Compound  Symmetry  System  lab value  Theory  Result
HfZrTi2Si4  Pm  indium dopant on a silicon site (InSi) (site 3 of 4), dopant: In, 6.25%  -  GGA-PBE  electronic density of states near the Fermi level (within about 0.4 eV) 0.401 states/eV per atom
alpha-Al2O3  R-3c  -  band gap 8.7 eV (α, single crystal)  mBJ  theoretical largest Eg near the Fermi energy 7.851 eV; theoretical highest occupied to lowest unoccupied eigenvalue gap 7.851 eV
Nb2MnSi6  C222  (001) surface, 19.6 Å film  -  GGA-PBE  average nearest-neighbor distance ⟨dNN⟩ 2.508 Å; height difference between the highest and lowest nuclei in the film 17.32 Å; minimum interatomic distance 2.462 Å
VSnSe4  P2/m  -  -  PBE+D3(BJ)  average layer-to-layer distance 5.670 Å